Simulation summary

Sc5PdGa4 (P4/mmm) by PBEsol → bulk elastic modulus 91 GPa
calcite CaCO3 (R-3c), silicon-on-carbon substitution, 1 in 8 by HSE06 → lattice parameter a 5.057 Å, lattice parameter c 17.08 Å, average distance from the dopant site to its 3 nearest neighbors 1.557 Å, lattice volume change on a per-atom basis 1.714 %
RhAl3 (P42/mnm), Ir substituting for Rh, 1 in 8 by MS0 (remark: doubtful: it includes the strain energy of another functional's geometry) → substitution energy 0.2 eV
Rb2HfCl6, (10-11) film, about 12 Å thick ({111} on the underlying cubic axes), with K for the outermost Rb by PBEsol (remark: doubtful: the cells may differ in a second way, such as a distortion that only some of them made, so their differences needn't come from the stated change) → nearest-neighbour distance from a substitution site to the rest of the slab 3.196 Å
(110)-oriented LaYCu2 surface (Fm-3m), 5.0 Å film by HSE06 (remark: doubtful: it includes the strain energy of another functional's geometry) → surface energy per unit area 0.9 J/m^2
Pd2AgSn4 (R-3m), Ga substituting for Sn (10-fold site), 1 in 16 by vdW-DF-cx (remark: doubtful: it includes the strain energy of another functional's geometry) → substitution energy 0.0 eV
Cd2Si2SbAs3 (C2) by GLLB-SC → calculated VBM–CBM gap 0.9 eV
Ca2Pt2In3Sn (Cm), sodium-on-calcium substitution (next to 8 In, 3 Pt and 2 Sn), 1 in 8 by r2SCAN → lattice parameter a 10.59 Å, lattice parameter b 4.421 Å, lattice parameter c 7.716 Å, average distance from the dopant site to its 13 nearest neighbors 3.328 Å, lattice volume change on a per-atom basis -0.263 %
(001)-oriented Ti4CSb2 surface (I4/mmm), 7.0 Å film by r²SCAN+SOC → E_vac − EF 3.6 eV
CsK2At3 (P-3m1), (10-10) surface, 18.1 Å film by HISS → electron affinity 2.0 eV
TiNiAs (Pnma) by PBEsol → formation energy -0.8 eV per atom
In3Te4 (R-3m), Sn substituting for In (site 1 of 2), 1 in 12 by optPBE-vdW (remark: doubtful) → density of states within about 0.4 eV of the Fermi energy 0.291 states/eV per atom
(001)-oriented ScWN3 surface (P2_1/m), 7.5 Å film by HSE06 → calculated direct band gap 3.312 eV
RhPd2Cu5 (I4/mmm), (100) surface, 9.5 Å film by LDA → calculated VBM–CBM gap 0.0 eV
La2InSi2 (P4/mbm), gallium-on-silicon substitution, 1 in 12 by r2SCAN → lattice parameter a 7.517 Å, lattice parameter c 4.518 Å, mean separation between the doped site and its nearest neighbour (NN) 2.482 Å, lattice volume change on a per-atom basis -0.039 %
Ga2SeS, neutral sulfur-on-gallium antisite (next to 1 Ga, 2 S and 1 Se) in a sheet, 32-atom cell by LDA (remark: doubtful) → valence band maximum below the vacuum level 5.9 eV
Sr4YPt4 (C2/m) by PET-OMAD-S (machine-learned potential) (remark: doubtful: it relaxed to a cell whose proportions differ from the given one's by over 8%) → formation energy -0.7 eV per atom
V4Mo3 (R-3m), titanium-on-vanadium substitution (site 1 of 2), 1 in 16 by TM → density of states within about 0.4 eV of the Fermi energy 1.033 states/eV per atom
AuAgSn4 (C2/m), gallium-on-tin substitution, 1 in 16 by HSE06 → substitution energy -0.1 eV
CaPdGe2 (Cmcm) by r2SCAN → mass density 6.327 g/cm^3, average nearest-neighbour interatomic distance 2.699 Å, lattice parameter a 4.370 Å, lattice parameter b 10.59 Å, lattice parameter c 6.619 Å, average distance from Ge to its 12 nearest neighbors 3.033 Å
(010)-oriented Hf2ZrCN2 surface (Immm), 11.4 Å film by optB88-vdW (remark: doubtful: it includes the strain energy of another functional's geometry) → surface energy per unit area 2.0 J/m^2
KIrS2 (P-3m1), (11-20) surface, 14.7 Å film by HSE12+SOC → valence band maximum below the vacuum level 4.0 eV
Cr3Si-type Mo3Pt, silver-on-platinum substitution, 1 in 8 by PET-OMAD-S (machine-learned potential) → substitution energy 2.0 eV
(101)-oriented ThCr2Si2-type BaRu2As2 surface, 3.9 Å film by r2SCAN → valence band maximum below the vacuum level 4.3 eV